Computed values

Q: What does r2SCAN molecular dynamics give for the recoil ejection of O from the surface of initially bare TiN(100), then modified (N replaced by 2 O: 5.6 per nm²) (one trajectory with 11.93 eV imparted along the outward normal to O lying 0.02 Å below the uppermost atom and held to the surface by 2 O-Ti bonds, 0.71 nm² surface cell at 0 K)?
A: The E⊥(O) at t = 4.6 fs is 10.31 eV, the E⊥(O) at t = 9.68 fs is 8.04 eV, the E⊥(O) at t = 14.42 fs is 6.45 eV, the E⊥(O) at t = 20.62 fs is 5.23 eV, the E⊥(O) at t = 27.34 fs is 4.09 eV and the E⊥(O) at t = 34.65 fs is 3.20 eV.

Q: What does r2SCAN molecular dynamics give for the recoil ejection of O from the surface of amorphous SiO2 with 4.1 Si-CH3 per nm² (one trajectory with 10.5 eV imparted along the outward normal to O lying 1.86 Å below the uppermost atom and held to the surface by 2 O-Si bonds, 1.45 nm² surface cell at 0 K) (remark: a learned potential made the glass)?
A: The E⊥(O) at t = 4.95 fs is 8.29 eV, the E⊥(O) at t = 11.02 fs is 4.46 eV, the E⊥(O) at t = 19.48 fs is 1.71 eV, the E⊥(O) at t = 31.48 fs is 1.01 eV, the E⊥(O) at t = 47.98 fs is 0.64 eV and the E⊥(O) at t = 65.98 fs is 0.52 eV.